ZnAu3GaSe4 [Pm]
functional: r2SCAN+rVV10
magnetic moment: 0.00 μB/atom

BaYNiO4 [Pnma]
functional: HSE06 hybrid DFT
magnetic moment: 0.00 μB/atom

tetragonal Hf$_{3}$SiO$_{8}$ [#121]
functional: r2SCAN meta-GGA
magnetic moment: 0.00 μB/atom

orthorhombic CuFe$_{2}$Hf$_{5}$ [#63]
functional: r2SCAN meta-GGA
magnetic moment: 0.00 μB/atom

triclinic NiCu$_{2}$TeO$_{5}$ [#2]
functional: r2SCAN+U
magnetic moment: 0.00 μB/atom

tetragonal Au$_{2}$MoO$_{6}$C [#140]
functional: r2SCAN+rVV10
magnetic moment: 0.00 μB/atom

tetragonal FeCuBr$_{4}$ [#112]
functional: r2SCAN+U+rVV10
magnetic moment: 0.00 μB/atom

cubic Cr$_{4}$GaNaS$_{8}$ [#216]
functional: r2SCAN meta-GGA
magnetic moment: 0.00 μB/atom

tetragonal Fe$_{8}$NbZr$_{3}$ [#115]
functional: r2SCAN+rVV10
magnetic moment: 1.22 μB/atom

monoclinic Be$_{8}$MgP$_{6}$ [#11]
functional: r2SCAN meta-GGA
magnetic moment: 0.00 μB/atom

hexagonal Ti$_{4}$SiAs$_{3}$ [#187]
functional: r2SCAN meta-GGA
magnetic moment: 0.00 μB/atom

triclinic Ti$_{3}$Pd$_{5}$Mg$_{3}$O$_{19}$ [#2]
functional: r2SCAN+U
magnetic moment: 0.00 μB/atom